Within r2SCAN meta-GGA, the point defect Bi_Te (site 4 of 4) in ordered ZnSe0.5Te0.5 (space group P3m1, No. 156) (1/12 substitution) is found to have a substitution energy of 2.1 eV.
The point defect Br_B in tungsten monoboride (space group C2/c, No. 15) (1/14 substitution) was studied in SevenNet-l3i5 (machine-learned potential), where its substitution energy equals 5.6 eV.
Within r2SCAN meta-GGA, the point defect Si_As (site 1 of 2) in ordered AlP0.5As0.5 (space group C222, No. 21) (1/12 substitution) is found to have a substitution energy of 2.7 eV.
The point defect Bi_Se (next to 3 Li, 2 Mn and 1 Sc) in Li2ScMnSe4 (space group P2/m, No. 10) (1/16 substitution) was studied in HSE06 hybrid DFT (remark: doubtful: it includes the strain energy of another functional's geometry), where its substitution energy equals 1.9 eV.
The point defect F_O (4-fold site) in Cu2ZnSiO4 (space group C2/m, No. 12) (1/16 substitution) was studied in r2SCAN meta-GGA, where its substitution energy equals 1.0 eV.
Ag substituting for Si in chalcopyrite CdSiAs2 (space group I-42d) (1 in 8) was studied in optB88-vdW (remark: doubtful: it includes the strain energy of another functional's geometry), where its substitution energy equals 2.2 eV.
Ge substituting for Al in ZrNbAlC (space group P-3m1) (1 in 8) was studied in TM (remark: doubtful: it includes the strain energy of another functional's geometry), where its substitution energy equals -0.7 eV.
Within HSE06 hybrid DFT, the point defect P_N (site 1 of 2) in Zr3CN2 (space group P-6m2, No. 187) (1/12 substitution) is found to have a substitution energy of 2.7 eV.